DFT (r2SCAN) predicts that HgGaAlTe3Se (P1) (remark: doubtful) has a mean electronic relative permittivity of 8.667 and a long-wavelength refractive index (mean over directions) of 2.944.
DFT (PBEsol) gives LiSr2AgO4 (P4/mmm) (remark: doubtful) a mean electronic relative permittivity of 4.826, a mean lattice thermal conductivity at 300 K of 5.216 W/(m K), a lattice thermal conductivity across the c axis at 300 K of 5.008 W/(m K), a lattice thermal conductivity along the c axis at 300 K of 5.633 W/(m K), a mean lattice thermal conductivity at 300 K with a single isotope of each element of 5.266 W/(m K) and a long-wavelength refractive index (mean over directions) of 2.197.
DFT (PBEsol) predicts that GaLiSSe (I2_12_12_1) has a mean electronic relative permittivity of 5.550 and a long-wavelength refractive index (mean over directions) of 2.356.
SG4 predicts that InGa4AlP6 (indium gallium aluminum phosphide) (P3m1) (remark: doubtful) has a mean electronic relative permittivity of 10.43 and a long-wavelength refractive index (mean over directions) of 3.229.